DFT results

Within r2SCAN with HSE06 band edges, Al at the Hf position (AlHf) in orthorhombic strontium hafnate (Pnma) is found to have a no-phonon line energy for electron trapping by the defect in charge state 0 of 4.76 eV, a lattice relaxation energy for electron capture by the 0 charge state of 1.20 eV, an average phonon energy for electron capture in charge state 0 of 54 meV, a lower bound to the Huang-Rhys S factor for electron capture at a centre in charge state 0 of 22.2, a classical barrier for nonradiative electron capture in the 0 charge state of 2.66 eV and an Eem (radiative e⁻ capture, initial charge 0) of 3.57 eV.

Within r2SCAN with HSE06 band edges, a Ca-site vacancy (VCa) in tricalcium aluminate (Ca3Al2O6) (I4/mmm) (on the 4e position, fractional coordinates 0, 0, 0.18) (remark: further charges may be stable) is found to have a number of singly occupied orbitals in the -1 charge state of 1 and a number of singly occupied orbitals in the -2 charge state of 0.00.

Within r2SCAN, a random alloy of Gd0.5Y0.5VO4 (I41/amd) is found to have a mean abs. μ_spin in Gd spheres of 6.87 μ_B.

Within r2SCAN, a (001)-oriented surface of TmNiGe2 (Cmcm) (TmNiGe2-terminated, with TmNiGe2 beneath) is found to have a work function Φ of 4.18 eV.

Within r2SCAN+rVV10 with HSE06 band edges, Li at the Sr position (LiSr) in rock-salt strontium sulfide is found to have a number of singly occupied orbitals in the +1 charge state of 0.00, a number of singly occupied orbitals in the 0 charge state of 1 and a number of singly occupied orbitals in the -1 charge state of 0.00.

Within r2SCAN with HSE06 band edges, N at the O position (NO) in Sr2Zr7O16 (R-3) (6c site (0, 0, 0.43), most favorable growth conditions for this defect) (remark: further charges may be stable) is found to have a formation energy ΔEf with the Fermi level at the center of the bandgap of 1.26 eV.

Within r2SCAN, a (10-10)-oriented surface of BaGa4O7 (P6_3/m) (BaGa2O4-terminated, with Ga4O6 beneath) is found to have a specific surface energy of 1.13 J/m².

A (110)-oriented surface of ordered Hg0.25Zn0.75Te (Pmn2_1) (HgTe-terminated, with ZnTe beneath, from the bulk band edges) was studied in r2SCAN+rVV10, where its electron affinity equals 4.01 eV.

Within r2SCAN, a random alloy of Co0.75Mn0.25Si (P2_13) is found to have an alloy formation energy relative to the end members of 27.4 meV atom⁻¹, a regular-solution coefficient of the mixing energy of 0.292 eV per shared site, a net spin magnetization of 0.27 μ_B/atom, a crystallographic density Dx of 6.60 g/cm^3 and a relative volume deviation from Vegard's law of -0.2 %.

A (100)-oriented surface of spurrite (Ca5Si2O8(CO3)) (terminated by 2 O, with Ca beneath, from the bulk band edges) was studied in r2SCAN, where its ionization potential equals 7.41 eV.

Antisite Zn on the Sc sublattice (ZnSc) in ZnSc2O4 (Fd-3m) was studied in HSE06 (remark: further charges may be stable), where its E(0/-1) - E_VBM equals 0.72 eV and its E_CBM - E(0/-1) equals 4.16 eV.

Antisite Cu on the Hg sublattice (CuHg) in CuHgSeBr (Pmma) (2f site at (0.25, 0.5, 0.72)) was studied in HSE06, where its E(0/-1) - E_VBM equals 0.45 eV and its E_CBM - E(0/-1) equals 1.36 eV.

Within r2SCAN with HSE06 band edges, Hf vacancy in K2HfH6 (P-62m) (in equilibrium with the phases into which the crystal would decompose) is found to have a formation energy at the VBM for charge state -4 of 22.85 eV.

F on Te's site in K2Te3 (Pnma) (site 4c at 0.24 0.25 0.79) was studied in HSE06, where its E(+1/0) - E_VBM equals 0.46 eV, its E_CBM - E(+1/0) equals 0.81 eV, its E(0/-1) - E_VBM equals 0.56 eV and its E_CBM - E(0/-1) equals 0.71 eV.

The Cu self-interstitial (Cu_i) in rhombohedral copper scandium oxide was studied in DD-RSH-CAM, where its E(+1/0) - E_VBM equals 3.33 eV, its E_CBM - E(+1/0) equals 1.28 eV, its E(0/-1) - E_VBM equals 4.02 eV and its E_CBM - E(0/-1) equals 0.58 eV.

Within r2SCAN with HSE06 band edges, an O-site vacancy (VO) in alumotantite (aluminum tantalate) (Wyckoff position 8d at (0.23, 0.19, 0.08)) (remark: further charges may be stable) is found to have an E(+2/+1) - E_VBM of 3.77 eV, an E_CBM - E(+2/+1) of 1.18 eV, an E(+1/0) - E_VBM of 4.11 eV and an E_CBM - E(+1/0) of 0.84 eV.

A (101)-oriented surface of MgSn2O3 (Pnma) (Sn-terminated, with O beneath) was studied in r2SCAN, where its calculated surface gap equals 0.87 eV.

Within r2SCAN with HSE06 band edges, the Cs self-interstitial (Cs_i) in CsRb2CdH5 (I4/mcm) is found to have a number of singly occupied orbitals in the +1 charge state of 0.00 and a number of singly occupied orbitals in the 0 charge state of 1.

Within r2SCAN, the (001) surface of CaSi2 (I41/amd) (ending in half a plane of Ca over Si) is found to have a half the trace of the surface stress tensor (tensile positive) of 3.2 N/m.

The F self-interstitial (F_i) in monoclinic sodium hexafluoroscandate was studied in r2SCAN with HSE06 band edges, where its 300 K emission peak width (FWHM) for capture of a CBM electron by the 0 charge state equals 1.02 eV.

Within HSE06, GeTaF7 (P2_1/m) is found to have a calculated monolayer band gap of 6.03 eV.

Within r2SCAN, In and O on each other's sites in Rh2O3(III)-type indium(III) oxide (charge: 0) (remark: ends as another defect, in which an exchanged atom lies far from the site that it was given) is found to have a formation energy of a close antisite pair of 12.05 eV.

Pr at the Ca position (PrCa) in SrCa2Se3 (P-3m1) was studied in r2SCAN+rVV10 with HSE06 band edges (remark: 4f levels left out), where its E(+1/0) - E_VBM equals 2.84 eV and its E_CBM - E(+1/0) equals 0.12 eV.

Within HSE06, the complex formed by N at the O position and an O-site vacancy (NO–VO) in hafnium silicate (HfSiO4) (I4_1/amd) is found to have an E(+3/+2) - E_VBM of 0.93 eV, an E_CBM - E(+3/+2) of 6.31 eV, an E(+2/+1) - E_VBM of 1.91 eV, an E_CBM - E(+2/+1) of 5.33 eV, an E(+1/-1) - E_VBM of 3.76 eV and an E_CBM - E(+1/-1) of 3.48 eV.

Within r2SCAN+rVV10, Bi3PoCl7 (P3m1) is found to have a layer exfoliation energy of 10.3 meV/Å^2, an exfoliation energy of 54 meV atom⁻¹, an interlayer binding energy for an energetically more favourable stacking of 11.6 meV/Å^2 and a vacuum level difference between the two sides of the monolayer of 0.65 eV.

Nd on Rb's site in RbNdMo2O8 (Pbcn) was studied in r2SCAN with HSE06 band edges (remark: 4f levels left out), where its E(+2/+1) - E_VBM equals 4.28 eV and its E_CBM - E(+2/+1) equals 0.85 eV.

Within r2SCAN+U, a random alloy of Ni2Si0.125Ge0.875O4 (Fd-3m) is found to have a mean abs. μ_spin in Ni spheres of 1.70 μ_B and a mean abs. μ_spin in O spheres of 0.07 μ_B.

A (101)-oriented surface of alpha-tin monoselenide (terminated by half a layer of Sn, with Sn beneath) was studied in r2SCAN+rVV10, where its shift of the outer Sn atoms toward the vacuum, relative to the slab midplane equals -0.63 angstrom.

Within r2SCAN with HSE06 band edges, H in an interstitial position (H_i) in fluorite calcium fluoride is found to have a PL FWHM (300 K, hole capture, initial charge -1) of 0.87 eV.

Within HSE06, C at the O position (CO) in xenotime erbium phosphate (remark: further charges may be stable; 4f levels left out) is found to have an E(0/-1) - E_VBM of 4.19 eV, an E_CBM - E(0/-1) of 3.90 eV, an E(-1/-2) - E_VBM of 5.27 eV and an E_CBM - E(-1/-2) of 2.81 eV.

Within r2SCAN+rVV10, a (100)-oriented surface of C12H12BN8Tl (P-1) (Tl-terminated, with H beneath, from the bulk band edges) is found to have an electron affinity of 0.95 eV.

Within r2SCAN with HSE06 band edges, C at the N position (CN) in ordered Ga0.75Al0.25N (P-43m) (remark: further charges may be stable) is found to have a 300 K emission peak width (FWHM) for capture of a CBM electron by the 0 charge state of 0.48 eV.